DFT results

At the DFT (r2SCAN) level, SbSO (space group I4/mmm) (+2% [110] uniaxial strain, lateral dimensions fixed) shows an average nearest-neighbor distance ⟨dNN⟩ of 2.210 Å, a shortest O–neighbor distance in the first coordination shell of 2.286 Å and a longest center-to-vertex distance in the O coordination polyhedron of 2.286 Å.